Computed values

1. NO adlayer on the Al/Sc-terminated Al3Sc(111) surface, simulation cell of 1.16 nm² in the surface plane: optB88-vdW//rev-vdW-DF2 (remark: not checked against measurements; at best metastable in rev-vdW-DF2) mean adsorption energy per adsorbate (negative if bound) (6.9 per nm²) -2.91 eV
2. adlayer of tmeda on Al/Ni-terminated NiAl(110), 0.94 nm² cell, tmeda: tetramethylethylenediamine: RPBE//rev-vdW-DF2 (remark: not checked against measurements) mean adsorption energy per adsorbate (negative if bound) (1.1 per nm²) 0.15 eV, mean adsorption energy per adsorbate (negative if bound) (2.1 per nm²) 0.31 eV